Computed values

Within HSE06, BaSrZnN2 (P4/mmm, No. 123) (carriers: both) is found to have a least vertical distance from the electrons' band to the next, near its edge, in HSE06 of 0.03 eV, a least vertical distance from the electrons' band to the next, near its edge, in HSE06, up to 5 eV of 0.03 eV, a hole mass in HSE06, in the lightest direction of 0.66 mₑ, a density-of-states mass of the holes in HSE06 of 1.58 mₑ, an assured density-of-states mass of the holes in HSE06 of 1.58 mₑ and a complexity factor of the holes in HSE06 of 2.
LuMgIn2 (P4/mmm, No. 123) was studied in GGA-PBEsol, where its density equals 7.95 g/cm³ and its states at Fermi level equals 0.30 per eV per atom.
CuMgS4 (P21/c, No. 14) was studied in r²SCAN, where its volume equals 17.9 Å³ per atom.
Within vdW-DF3-opt2, BaF (P4/nmm) is found to have a density of 3.89 g/cm³, an energy above competing phases of 95 meV/atom and a states at Fermi level of 0.74 per eV per atom.